compound	system	functional	remark	BE(Ga 2p3/2) relative to E_vac of the surface prior to adsorption (single-line experimental calibration) [eV]
bare (010) face of beta-Ga2O3	surface Ga atom (bonded to 5 O; 1.7 Å below the adsorbate-free surface's top heavy atom) beside reacted HCl (split into Cl (on Ga) and H (on O)), coverage = 0.73/nm2	PBEsol ΔSCF on r²SCAN+rVV10 geometries	its lab check passed, but had no case like this; the surface is metastable, as it has a lower form; its calibration, in a metal, may not carry over; other products may be lower	1122.99
pristine AlN (10-10) facet	Ga atom (bonded to 3 C, and to N of the surface) of intact adsorbed GaEt3, coverage = 1.08/nm2	HSE06 ΔSCF on r²SCAN+rVV10 geometries	its lab check passed, but had no case like this; its calibration, in a metal, may not carry over; at best metastable, as a reacted form is lower	1121.79
pristine GaAs (110) facet	surface Ga atom (bonded to 3 As, and to N of the adsorbate; 0.2 Å below the adsorbate-free surface's top heavy atom) beside intact adsorbed SiMe3(NHSiMe3), coverage = 0.74/nm2	r²SCAN ΔSCF on r²SCAN+rVV10 geometries	its lab check passed, but had no case like this; its calibration, in a metal, may not carry over	1122.01
amorphous InGaZnO4 surface at a coverage of 6.9 OH per nm²	surface Ga atom (bonded to 4 O; 1.7 Å below the adsorbate-free surface's top heavy atom) beside the adsorbed product of the step O-In(acac)2* + H2O → O-In(OH)(acac)* + Hacac (earlier: In(acac)3 binds at O-H and loses acac as Hacac), coverage = 0.86/nm2	r²SCAN ΔSCF on r²SCAN+rVV10 geometries	its lab check passed, but had no case like this; one small patch, and a learned potential made the glass; the surface is metastable, as it has a lower form; its calibration, in a metal, may not carry over; the product may have lower forms	1121.55